Simulation summary

Compound; Case; Functional; Remark; Result
SiMe3(NEt2) adsorbed on Si(100)-(2×1), with one H on each dimer atom; coverage 0.85 per nm², intact; rev-vdW-DF2//r2SCAN+rVV10; not checked against measurements; energy of adsorption, negative when adsorption is favorable -0.56 eV
atomic F adsorbed on bare 4H-SiC(11-20); coverage 0.93 per nm²; HSE06-D3//r2SCAN+rVV10; the same calculation in r2SCAN+rVV10 missed its lab check; "energy of adsorption, negative when adsorption is favorable -5.21 eV; E_ad referenced to 0.5 F2 -4.44 eV"
CH3F adsorbed on amorphous Al2O3 with 7.2 OH per nm²; coverage 0.90 per nm², intact; HSE06-D3//r2SCAN+rVV10; "not checked against measurements; one small patch, and a learned potential made the glass; the surface is metastable, as it has a lower form"; energy of adsorption, negative when adsorption is favorable -0.53 eV
clean monoclinic ZrO2(-111) substrate after TiCl4 adsorption; coverage 0.75 per nm², intact; r2SCAN+rVV10; not checked against measurements; energy of adsorption, negative when adsorption is favorable -3.05 eV
imidazole adsorbed on amorphous SiO2 with 4.1 Si-CH3 per nm²; coverage 0.69 per nm², intact; rev-vdW-DF2//r2SCAN+rVV10; "not checked against measurements; one small patch, and a learned potential made the glass"; energy of adsorption, negative when adsorption is favorable -0.66 eV
MoCl5 on an amorphous Si2N2O substrate functionalized with NH2 (1.7/nm²), OH (3.4/nm²) and NH (3.4/nm²); coverage 0.85 per nm², intact; RPBE-D3//r2SCAN+rVV10; "not checked against measurements; one small patch, and a learned potential made the glass; the surface is metastable, as it has a lower form; a bond of the surface opens"; energy of adsorption, negative when adsorption is favorable -1.19 eV
atomic F on SiF-precovered Ru(0001) (7.9 SiF/nm²); 1.02 nm² cell; rev-vdW-DF2; "this method missed its lab check on clean surfaces; the layer has a lower arrangement that the search missed; the search may have missed a lower arrangement of the layer"; "E_ad (negative = bound) -4.08 eV; adsorption energy penalty vs. the clean surface (positive = weaker binding) 0.20 eV"
MoO2Br2 adsorbed on Mo/N-terminated β-Mo2N(001); -; RPBE//rev-vdW-DF2; the same calculation in rev-vdW-DF2 missed its lab check; "E_ad (negative = bound) -3.61 eV; E_f (vs. Mo(s), HBr(g), H2O(g), H2(g)) -4.49 eV"
atomic H adsorbed on β-Si3N4(0001) with 6.0 F and 6.0 NH per nm²; coverage 0.67 per nm²; HSE06-D3//r2SCAN+rVV10; not checked against measurements; "energy of adsorption, negative when adsorption is favorable -0.04 eV; E_ad referenced to 0.5 H2 2.22 eV"
N2H4 adsorbed on hydroxylated rutile SnO2(110), with 4.7 terminal OH and 4.7 bridging OH per nm²; coverage 0.78 per nm², intact; HSE06-D3//r2SCAN+rVV10; "not checked against measurements; depends on the slab's thickness"; energy of adsorption, negative when adsorption is favorable -0.70 eV
GaN(10-10) surface bearing one NH2 per topmost Ga and one H per topmost N plus adsorbed atomic fluorine; coverage 1.01 per nm²; ωB97M-V//r2SCAN+rVV10; "not checked against measurements; at best metastable, as a reacted form is lower in r2SCAN+rVV10"; "energy of adsorption, negative when adsorption is favorable -1.95 eV; E_ad referenced to 0.5 F2 -1.13 eV"
Al(Me-amd)Cl2 adsorbed on Al/Ni-terminated NiAl(110); Me-amd: N,N'-dimethylacetamidinate; rev-vdW-DF2; this method missed its lab check; "E_ad (negative = bound) -1.55 eV; formation energy w.r.t. Al(s) + CH4(g) + NH3(g) + HCl(g) + H2(g) -0.60 eV"
Si2H6(ads) on O-precovered Mo(110) with an O areal density of 8.0 × 10^14 cm⁻²; 1.12 nm² cell; rev-vdW-DF2; "this method missed its lab check on clean surfaces; the layer rearranges into a higher form than its reference, and a lower one may exist; an adsorbate has partly split; an adsorbed state may be short-lived; it may split as it lands"; E_ad (negative = bound) -2.32 eV
N2O adsorbed on Ge(100)-(2×1), with one Cl on each dimer atom; coverage 0.78 per nm², intact; RPBE-D3//r2SCAN+rVV10; not checked against measurements; energy of adsorption, negative when adsorption is favorable -0.08 eV
Al(CH3CH(CH2)CH3)3 adsorbed on Al-terminated θ-CuAl2(001) precovered with 1.6 acac per nm²; 1.83 nm² cell, acac: acetylacetonate; r2SCAN+rVV10//rev-vdW-DF2; the same calculation in rev-vdW-DF2 missed its lab check on clean surfaces; E_ad (negative = bound) -1.22 eV
Cl(ads) on Si-precovered, Si-terminated C54-TiSi2(111) (8.8 Si adatoms per nm²); 1.36 nm² cell; optB88-vdW//rev-vdW-DF2; the same calculation in rev-vdW-DF2 missed its lab check on clean surfaces; "E_ad (negative = bound) -3.23 eV; adsorption energy penalty vs. the clean surface (positive = weaker binding) 0.02 eV"
Al(Me-amd)I2 on CoAl(110), mixed Al/Co termination; Me-amd: N,N'-dimethylacetamidinate; optB88-vdW//rev-vdW-DF2; "the same calculation in rev-vdW-DF2 missed its lab check; an adsorbate has partly split"; "E_ad (negative = bound) -3.37 eV; formation energy w.r.t. Al(s) + CH4(g) + NH3(g) + HI(g) + H2(g) -2.50 eV"
aniline adsorbed on hydroxylated anatase TiO2(001), with 4.7 terminal OH per nm²; coverage 0.78 per nm², intact; RPBE-D3//r2SCAN+rVV10; "not checked against measurements; the real surface's reconstruction is left out"; energy of adsorption, negative when adsorption is favorable -0.96 eV
AlCl3 adsorbate on a clean NiO(100) substrate; coverage 0.73 per nm², intact; r2SCAN+rVV10; "not checked against measurements; no Hubbard U; counts from the monomer, though the vapour can be largely dimers"; energy of adsorption, negative when adsorption is favorable -3.09 eV
atomic H adsorbed on hydroxylated monoclinic HfO2(-111), with 2.3 terminal OH, 2.3 bridging OH and 2.3 H2O per nm²; coverage 0.76 per nm²; r2SCAN+rVV10; not checked against measurements; "energy of adsorption, negative when adsorption is favorable -0.60 eV; E_ad referenced to 0.5 H2 1.74 eV"
CH3F adsorbed on the bare (0001) facet of Co; coverage 1.19 per nm², intact; r2SCAN+rVV10; this method missed its lab check; energy of adsorption, negative when adsorption is favorable -0.33 eV
HCl adsorbate on a fluorinated wurtzite-type ZnO(10-10) slab, 11.9 F atoms/nm²; coverage 0.75 per nm², intact; r2SCAN+rVV10 in VASP; "not checked against measurements; the surface is metastable, as it has a lower form; at best metastable, as a reacted form is lower in r2SCAN+rVV10"; energy of adsorption, negative when adsorption is favorable -0.46 eV
SiH2(NEt2)2 adsorbed on TiN(111), with a full layer of O in the places of the next N; coverage 0.68 per nm², intact; r2SCAN+rVV10; "not checked against measurements; an idealized termination; at best metastable, as a reacted form is lower in r2SCAN+rVV10; a bond of the surface opens"; energy of adsorption, negative when adsorption is favorable -1.36 eV
H2 adsorbed on Si-terminated CoSi2(111) precovered with 16.1 Si per nm²; 1.12 nm² cell; RPBE//rev-vdW-DF2; the same calculation in rev-vdW-DF2 missed its lab check on clean surfaces; "E_ad (negative = bound) 0.02 eV; adsorption energy penalty vs. the clean surface (positive = weaker binding) 0.00 eV"